bare (010) β-Ga2O3, O atom (bonded to C, and to Ga of the surface; accepting an H bond from O) of intact adsorbed hexafluoroacetylacetone (enol), surface coverage 0.73 nm⁻² | PBEsol ΔSCF on r2SCAN+rVV10 geometries (remark: its lab check passed, but had no case like this; the surface is metastable, as it has a lower form; at best metastable, as a reacted form is lower; a bond of the surface opens) | core-level O 1s binding energy (from the vacuum level of the adsorbate-free surface, calibrated to one measured line): 538.40 eV | core-level O 1s binding-energy shift (relative to the substrate's own line): 1.98 eV
hydroxylated cubic bixbyite In2O3(111) (3.4 bridging OH/nm²), surface O atom (bonded to In, and to Ti of the adsorbate; 0.7 Å above the adsorbate-free surface's top heavy atom) beside the adsorbed product of the step O-H* + Ti(NMe2)4 → O-Ti(NMe2)3* + HNMe2, surface coverage 0.56 nm⁻² | HSE06 ΔSCF on r2SCAN+rVV10 geometries (remark: its lab check passed, but had no case like this; the product may have lower forms) | core-level O 1s binding energy (from the vacuum level of the adsorbate-free surface, calibrated to one measured line): 534.21 eV | core-level O 1s binding-energy shift (relative to the substrate's own line): 0.39 eV
hydroxylated (0001) surface of hexagonal La2O3 with 10.0 OH groups per nm², O atom (in C4H13N2OTi; bonded to H and Ti; accepting an H bond from O) of the adsorbed product of the step O-Ti(NMe2)3* + H2O → O-Ti(NMe2)2(OH)* + HNMe2 (earlier: Ti(NMe2)4 binds at O-H and loses NMe2 as HNMe2), surface coverage 0.83 nm⁻² | PBEsol ΔSCF on r2SCAN+rVV10 geometries (remark: its lab check passed, but had no case like this; one of several forms of this termination; the surface is metastable, as it has a lower form; the product may have lower forms; a little less sure, as it converged slowly) | core-level O 1s binding energy (from the vacuum level of the adsorbate-free surface, calibrated to one measured line): 534.91 eV
α-cristobalite SiO2(101) slab with single (Q3) silanols at a coverage of 4.9 nm⁻², surface O atom (bonded to H and Si, and to Cu of the adsorbate; 0.1 Å above the adsorbate-free surface's top heavy atom) beside the adsorbed product of the step O-Cu(hfac)* + HCOOH → O-Cu(O2CH)* + Hhfac (earlier: Cu(hfac)2 binds at O-H and loses hfac as Hhfac), surface coverage 0.61 nm⁻² | PBEsol ΔSCF on r2SCAN+rVV10 geometries (remark: its lab check passed, but had no case like this; the product may have lower forms) | core-level O 1s binding energy (from the vacuum level of the adsorbate-free surface, calibrated to one measured line): 539.48 eV | core-level O 1s binding-energy shift (relative to the substrate's own line): 1.54 eV
amorphous layers of HfO2 and SiO2 between TiN(001) contacts with 1.7 × 10¹⁴ cm⁻² of additional oxygen, O atom (bonded to 2 Hf at 2.05 to 2.14 Å and 1 Ti at 2.06 Å; 2.8 Å from the defect's centre; 2.1 Å into the amorphous HfO2 from the electrode's outer plane) at an N vacancy (in the electrode's outer plane against the amorphous HfO2) in a stack | r2SCAN ΔSCF (remark: atoms' shifts narrowly missed their lab check; one small model of the interface; the stack has a lower, rebuilt form; the oxide's binding energies are probably too high) | core-level O 1s binding energy (from the Fermi level, calibrated to one measured line): 530.65 eV
hydroxylated monoclinic HfO2(001) surface (7.6 bridging OH/nm²), surface O atom (bonded to H and 2 Hf, and to Zr of the adsorbate; level with the adsorbate-free surface's top heavy atom) beside the adsorbed product of the step O-H* + ZrCp(NMe2)3 → O-Zr(C5H5)(NMe2)2* + HNMe2, surface coverage 0.95 nm⁻² | PBEsol ΔSCF on r2SCAN+rVV10 geometries (remark: its lab check passed, but had no case like this; the product may have lower forms) | core-level O 1s binding energy (from the vacuum level of the adsorbate-free surface, calibrated to one measured line): 537.22 eV | core-level O 1s binding-energy shift (relative to the substrate's own line): 1.82 eV
bare Co(0001), O atom (in OH; bonded to H, and to 3 Co of the surface) of the adsorbed product of the step H2O → OH* + H* (H2O dissociates at a bond to H), coverage 1.19 per nm² | PBEsol ΔSCF on r2SCAN+rVV10 geometries (remark: the product may have lower forms) | core-level O 1s binding energy (from the Fermi level, calibrated to one measured line): 531.72 eV
(2×1)-reconstructed Ge(100) surface with one Ge–OH and one Ge–H per dimer, all Ge–OH on the same side of the row, surface O atom (bonded to H, and to Si of the adsorbate; donating an H bond to O; 0.2 Å above the adsorbate-free surface's top heavy atom) beside reacted SiH2Cl2 (split into Cl2H2OSi (with OH from the slab, with no bond to the surface) and H (on Ge)), surface coverage 0.78 nm⁻² | PBEsol ΔSCF on r2SCAN+rVV10 geometries (remark: its lab check passed, but had no case like this; other products may be lower) | core-level O 1s binding energy (from the vacuum level of the adsorbate-free surface, calibrated to one measured line): 536.83 eV
hydroxylated w-ZnO(0001) with a bridging OH coverage of 5.6 nm⁻², O atom (in C2H7O3Sn; bonded to C and Sn, and to Zn of the surface) of the adsorbed product of the step O-Sn(OMe)3* + H2O → O-Sn(OH)(OMe)2* + MeOH (earlier: Sn(OMe)4 monomer binds at O-H and loses OMe as MeOH), surface coverage 0.92 nm⁻² | r2SCAN ΔSCF on r2SCAN+rVV10 geometries (remark: its lab check passed, but had no case like this; the slab has an unscreened polarization field; the slab's own field lowers the top's lines by roughly 0.2 eV against the substrate's; the product may have lower forms) | core-level O 1s binding energy (from the vacuum level of the adsorbate-free surface, calibrated to one measured line): 534.91 eV | core-level O 1s binding-energy shift (relative to the substrate's own line): 1.63 eV | initial-state part of the O 1s shift (relative to the substrate's own line): 0.69 eV
hydroxylated α-Al2O3(0001) slab carrying 15.3 bridging OH groups per square nanometer of surface, O atom (in a molecule with no bond to the surface; bonded to H and C; donating an H bond to O) of intact adsorbed EtCOOH, surface coverage 0.73 nm⁻² | PBEsol ΔSCF on r2SCAN+rVV10 geometries | core-level O 1s binding energy (from the vacuum level of the adsorbate-free surface, calibrated to one measured line): 537.49 eV | core-level O 1s binding-energy shift (relative to the substrate's own line): 3.15 eV
hydroxylated monoclinic ZrO2(-111) surface (4.5 bridging OH/nm²), surface O atom (bonded to 3 Zr, and to Zr of the adsorbate; 1.1 Å below the adsorbate-free surface's top heavy atom) beside the adsorbed product of the step O-H* + ZrBr4 → O-ZrBr3* + HBr, surface coverage 0.75 nm⁻² | HSE06 ΔSCF on r2SCAN+rVV10 geometries (remark: its lab check passed, but had no case like this; the product may have lower forms) | core-level O 1s binding energy (from the vacuum level of the adsorbate-free surface, calibrated to one measured line): 534.49 eV | core-level O 1s binding-energy shift (relative to the substrate's own line): -0.15 eV
β-Si3N4(0001) with 6.0 Si-H and 6.0 NH per nm², O atom (in HO2; bonded to H and O; donating an H bond to N) of reacted O2 (turned into HO2 (with H from the slab, on Si)), surface coverage 0.67 nm⁻² | r2SCAN ΔSCF on r2SCAN+rVV10 geometries (remark: its lab check passed, but had no case like this; other products may be lower; less sure, as electrons probably drifted into a level that the hole pulls down) | core-level O 1s binding energy (from the vacuum level of the adsorbate-free surface, calibrated to one measured line): 537.39 eV
Si0.5Ge0.5(100)-p(2×2) (clean, asymmetric-dimer model), O atom (bonded to O, and to Ge of the surface) of intact adsorbed O3, surface coverage 0.82 nm⁻² | r2SCAN ΔSCF on r2SCAN+rVV10 geometries (remark: one random arrangement of the alloy; at best metastable, as a reacted form is lower; less sure, as electrons probably drifted into a level that the hole pulls down) | core-level O 1s binding energy (from the vacuum level of the adsorbate-free surface, calibrated to one measured line): 536.71 eV
TiN(001)/amorphous SiO2/TiN(001) with an excess of 1.7 O atoms nm⁻², O atom (bonded to 2 Si at 1.61 to 1.66 Å with an angle of 134°; 2.6 Å from the defect's centre; 3.7 Å into the amorphous SiO2 from the electrode's outer plane) at an O vacancy (3.9 Å into the amorphous SiO2 from the electrode's outer plane) in a stack | PBEsol ΔSCF on r2SCAN geometries (remark: atoms' shifts narrowly missed their lab check; one small model of the interface; the oxide's binding energies are probably too high) | core-level O 1s binding energy (from the Fermi level, calibrated to one measured line): 532.52 eV
TiN(001)/amorphous HfO2/TiN(001), added O atom (bonded to 2 Hf at 1.95 to 2.03 Å and 1 Ti at 2.01 Å; 1.9 Å into the amorphous HfO2 from the electrode's outer plane) at interstitial O (1.9 Å into the amorphous HfO2 from the electrode's outer plane) in a stack | LAK ΔSCF on r2SCAN geometries (remark: atoms' shifts narrowly missed their lab check; one small model of the interface; the stack has a lower, rebuilt form; includes a wider rearrangement of the stack; atoms move off their sites; the oxide's binding energies are probably too high) | core-level O 1s binding energy (from the Fermi level, calibrated to one measured line): 530.86 eV
bare (100) face of diamond, reconstructed 2×1 with symmetric dimers, O atom (bonded to H and C; donating an H bond to O) of intact adsorbed acetylacetone (enol), surface coverage 0.99 nm⁻² | HSE06 ΔSCF on r2SCAN+rVV10 geometries (remark: at best metastable, as a reacted form is lower) | core-level O 1s binding energy (from the vacuum level of the adsorbate-free surface, calibrated to one measured line): 537.38 eV